Calculated properties

With r2SCAN ΔSCF on r2SCAN+rVV10 geometries, we obtain for a surface Ni atom (bonded to 4 Si, and to O of the adsorbate; 0.1 Å above the adsorbate-free surface's top heavy atom) beside intact adsorbed acetic acid on bare NiSi(010), in the setting Pnma, whose b is the shortest axis (coverage 0.89 per nm²) (remark: its lab check passed, but had no case like this; the thin slab distorts; the surface is metastable, as it has a lower form; at best metastable, as a reacted form is lower) a ΔBE(Ni 2p3/2) vs. the substrate peak of -0.96 eV, an initial-state Ni 2p3/2 chemical shift referenced to the substrate signal of -0.90 eV and a ΔBE_final(Ni 2p3/2) vs. substrate peak of -0.06 eV.